First-principles data

| formula | system | method | remark | result |
|---|---|---|---|---|
| BH3 adsorbed on F-precovered Ir(211) with 12.8 F atoms per nm² | 1.09 nm² surface supercell | RPBE//rev-vdW-DF2 | the same calculation in rev-vdW-DF2 missed its lab check on clean surfaces; the layer rearranges into a higher form than its reference, and a lower one may exist; an adsorbed state may be short-lived | shift in adsorption energy vs. the clean surface (positive if weaker) 0.69 eV |
| gallium nitride | Ge_Ga–Va_N complex, charge +1, spin 1/2, about C3v symmetry, nucleus: Ga with 4 N at 1.94 to 1.97 Å, 3.23 Å from the atom with the most spin, mean of 3 alike | DD-PBE0 on HSE06 geometries | the isotropic part lacks core polarization | isotropic hf interaction constant a of ⁶⁹Ga 35.4 MHz; anisotropic part (A∥ − a_iso)/2 of the ⁶⁹Ga hyperfine interaction 3.77 MHz |
| AlN in the flat-layer P6_3/mmc-type hexagonal structure (planarity imposed), with Li on 4.17% and Si on 8.33% of cation sites | fully relaxed, single Al42Si4Li2N48 SQS | r2SCAN+rVV10 | - | average Bader charge per Al atom 2.53 e; average Bader charge per Si atom 3.17 e; average Bader charge per Li atom 0.87 e; average Bader charge per N atom -2.51 e |
| zircon-type ZrSiO4 | Y_Zr–Y_Zr complex, most stable geometry for each charge state | DFT-r2SCAN | the pair may not be bound; not checked against measurements | lowest principal value of the elastic dipole tensor for q = -2, E_F = E_VBM (positive = expansive) 23.4 eV; intermediate principal value of the elastic dipole tensor (positive = expansive) for charge state -2, Fermi level at the VBM 23.5 eV; largest principal value of the elastic dipole tensor in charge state -2 with the Fermi level at the VBM (positive for lattice expansion) 27.2 eV |